We ran r2SCAN on TiCuZn2 in Fm-3m and found that its theoretical band gap E_g is 0.00 eV. We ran HSE06 on trigonal K2PtF6 in P-3m1, No. 164 and found that its theoretical band gap E_g is 4.86 eV. When BeSiO3 in Aem2 is calculated with DD-r2SCANH, the theoretical band gap E_g is 10.05 eV. When monoclinic Cu2BI5 in C2, No. 5 is calculated with HSE06+D3, the theoretical band gap E_g is 3.01 eV.